Simulation summary

orthorhombic CsN2H5S2O6 [P212121]; r²SCAN+rVV10; ΔH_f -1.13 eV per atom